Computed values

r2SCAN gives P migration by the interstitial mechanism in CuAl2 in I4/mcm (at the highest saddle for diffusion in three dimensions, P next to 3 Cu and 3 Al, host Al displaced off the lattice sites) a vibrational quantum of P for the lower of two modes orthogonal to the reaction coordinate (rigid host) of 28 meV and an energy ħω of the higher of the two P modes transverse to the diffusion path (frozen lattice) of 52 meV.